{"compound": "octafluorocyclobutane adsorbed on bare cubic TaN(100), distorted", "system": "coverage 0.65 per nm², reacted: split into C4F6 (on Ta) and 2 × F (on Ta), 2 C-F bonds opened", "method": "rev-vdW-DF2", "remark": "the thin slab distorts; the surface is metastable, as it has a lower form", "d_min(F_ads-Ta_surf) [angstrom]": 1.93}